{"compound": "amorphous oxide with a metal composition of In:Ga:Zn = 10:1:1", "system": "O atom (neighbours Zn at 1.94 Å (which has 4 O), In at 2.03 Å (4 O), In at 2.03 Å (6 O)), no defects, quench no. 4, restructured to lower energy, spectral broadening 1 eV, energy calibration based on the experimental peak position of ZnO", "method": "r2SCAN with half a core hole", "remark": "not checked against measurements; a learned potential made the glass", "O K-edge XAS peak cross-section (1st of 2 peaks) [Mb]": 0.84, "peak absorption cross section at the oxygen K edge (2nd peak out of 2) [Mb]": 1.08}
{"compound": "InGaZnO₄ quenched into the amorphous state at 3 K ps⁻¹", "system": "In atom (bonded to 6 O; 2.64 Å from the defect) at interstitial H (charge +1; as a hydroxyl; nearest metals Zn at 2.4 Å, Zn at 2.4 Å, In at 2.6 Å, Zn at 2.7 Å and In at 2.9 Å)", "method": "r2SCAN meta-GGA", "remark": "such values missed their lab check, which had only other elements; a learned potential made the glass", "¹¹⁵In C_Q [MHz]": -162, "electric field gradient asymmetry parameter": 0.83}
{"compound": "free-standing HfO₂ slab (parent phase: tetragonal P42/nmc, orientation: (101), cation layers: 6)", "system": "indexing cell: 3.6 × 3.6 × 5.2 Å, surfaces: bare, defects per 45 Å² cell: 1 Ca_Hf and 1 V_O, dopant position: second cation layer", "method": "one-shot HSE06 on r2SCAN+rVV10 orbitals and geometries", "remark": "not checked against measurements; the doped film is only metastable; the k-mesh can miss a band edge", "dopant-side surface ionization potential [eV]": 7.01, "far-side ionization potential (IP) [eV]": 7.91, "electron affinity (EA) at the face closest to the dopants [eV]": 1.53, "electron affinity χ on the far side of the film [eV]": 2.43, "theoretical band gap (counting any surface states) [eV]": 5.5}
{"compound": "decomposition of surface-bound Si₃H₈ to SiH₃SiH₂* and SiH₃* on Ru/Si-terminated CsCl-type RuSi (110)", "method": "rev-vdW-DF2", "remark": "the barrier may be too low, as DFT didn't follow the whole path; it probably has a faster way to split", "breaking Si–Si bond length in the transition state [Å]": 3.81, "TS imaginary mode frequency with a frozen slab (absolute value) [cm^-1]": 57, "net atomic Bader charges summed over the adsorbate in the transition state [e]": 0.30, "ΔE_ZPE‡ for the forward reaction [eV]": -0.05}
{"compound": "gas-phase ion-pair formation e⁻ + SiCl3(OSiMe3) → SiCl2(OSiMe3)⁺ + Cl⁻ + e⁻", "method": "PBE0-D3(BJ)//ωB97X-D3(BJ)", "remark": "not checked against measurements", "thermochemical reaction threshold ΔE(0 K) [eV]": 8.22}
{"compound": "ordered Hf₀.₅Zr₀.₅O₂", "space_group": "Pc", "system": "Fe dopant on a Hf site (Fe(Hf)), polar orthorhombic phase, Hf and Zr in alternate (001) planes, charge 0, spin 3, about C1 symmetry", "method": "PBEsol on HSE06 geometries", "remark": "a lower, rearranged state exists; not a gapped ground state in this method", "spin population summed over all Fe atoms [electrons]": 4.05, "spin population summed over all Hf atoms [electrons]": 0.01, "spin population summed over all O atoms [electrons]": 1.91, "spin population summed over all Zr atoms [electrons]": 0.03}
{"compound": "diffusion of the interstitial H along the Σ7 (321)[-111] symmetric tilt grain boundary in diamond-cubic Si", "system": "defect charge +1", "method": "r2SCAN meta-GGA", "remark": "not checked against measurements; no finite-size charge correction", "diffusion barrier along [-111] [eV]": 0.94, "diffusion barrier along [1-45] [eV]": 0.99, "excess migration barrier over bulk for the easiest direction [eV]": 0.46}
{"compound": "amorphous Si3N4 with 4.3 NH2 and 4.3 NH per nm²", "system": "reaction N-H* + IMe → N* and (IMe·H)* (IMe = 1,3-dimethylimidazol-2-ylidene), 1.16 nm² cell", "method": "rev-vdW-DF2//r2SCAN+rVV10", "remark": "r2SCAN+rVV10 missed its lab check on barriers; its edge-sharing tetrahedra may be unusually reactive; one patch of a glass that a learned potential made; the slab has a lower form", "activation barrier from the adsorbed state [eV]": 0.42, "transition-state energy relative to the separated reactants [eV]": -0.48}
{"compound": "gallium zinc oxide (amorphous, 5 Ga per 1 Zn)", "system": "Ga atom (bonded to 4 O at 1.80 to 1.89 Å) (the lower in coupling of 2 such), pristine structure from quench run 2", "method": "HSE06 on r2SCAN geometries", "remark": "such values missed their lab check; a learned potential made the glass", "C_Q(⁷¹Ga) [MHz]": -17.6}
{"compound": "bare TiN(100) + 1.4 O/nm²", "system": "recoil ejection of O from the surface, outermost O atom with 1 O-Ti bond to the surface, recoil along the outward surface normal, 0.71 nm² cell, 0 K", "method": "r2SCAN+rVV10 on r2SCAN geometries", "remark": "not checked against measurements; may be of another electronic state than r2SCAN's", "unrelaxed removal energy of neutral O (all atoms fixed) [eV]": 7.70}
{"compound": "CsCl-type IrAl(110) + 1 adsorbed Si atom per cell", "system": "in-plane cell area 101 Å²", "method": "PBEsol + spin-orbit coupling + Boltzmann transport", "remark": "the same calculation in r2SCAN missed its lab check on pure metals; a wider cell would probably scatter more", "complement of the specularity parameter, 1 - p (0 for specular scattering)": 0.284, "thickness-normalized surface resistivity contribution, Δρ·t per surface, thick film, current-direction average [μΩ cm nm]": 12.34, "(ρ_film − ρ_0)·t/2 for a thick film with two identical surfaces, j ∥ [001] [μΩ cm nm]": 8.18, "(ρ_film − ρ_0)·t/2 for a thick film with two identical surfaces, j ∥ [1-10] [μΩ cm nm]": 16.38, "diffuse electron scattering cross section per defect [Å²]": 9.2, "excess ρ·t over the clean surface for a normalized defect density of 1 nm⁻² [μΩ cm nm]": 3.98}
{"compound": "bare anatase TiO₂(101) surface", "system": "etch step *OH + *OH → *O + H2O(g) (H2O forming from OH and a neighbouring OH; once the site has reacted with 2 HF), 1.16 nm² surface cell", "method": "RPBE//r2SCAN+rVV10", "remark": "not checked against measurements; a better way to the gas may need less; the initial surface may have a lower form", "largest cumulative energy rise from any state to a later one on the reaction and desorption pathway [eV]": 0.70}
{"compound": "gaseous Ta(O)H(OiPr)2", "system": "name: hydridodiisopropoxooxotantalum", "method": "ωB97X-D3(BJ)", "largest oxygen–tantalum–oxygen bond angle [°]": 113}
{"compound": "the reaction CH3C(C)(CH2)NH2* → CH3C(C)NH2* + CH2* on Co(0001)", "method": "rev-vdW-DF2", "remark": "this method missed its lab check", "transition-state energy relative to the adsorbed reactant [eV]": 0.40}
{"compound": "gas-phase reaction Al(N(CH3)2)Cl2 → Al(CH3NCH2)Cl2 + H", "method": "a collision-limit estimate on CCSD(T)//PBE0-D3(BJ) with Lindemann falloff", "remark": "not checked against measurements", "log₁₀ k_ub (s⁻¹), upper bound at T = 300 °C and p(N₂) = 100 Pa": -17.2}
{"compound": "second intermediate in the aqueous cleavage of the Si-O bond of Si(OSiH3)(OH)2-OSiH3 (a cluster model of SiO2) by HF with HCl", "system": "3 further explicit waters, etchant at 1 mol/L, its parts already together, associative path; at this point: adduct", "method": "B3LYP-D4/C-PCM", "silicon–oxygen separation along the bond to the leaving group [Å]": 1.845, "Si–F bond distance (new bond) [Å]": 1.685, "angle between the newly formed bond and the leaving-group bond [°]": 176}